When cadmium ferrite (CdFe₂O₄) is calculated with r2SCAN+U, the mean atomic volume is 11.9 Å3/atom.

When the (110) surface of YNb2Ga4 (I4/mmm) is calculated with the study of adsorption in HSE06+D4 (starting from r2SCAN's structures), the N adsorption energy (HSE06+D4) is -1.68 eV.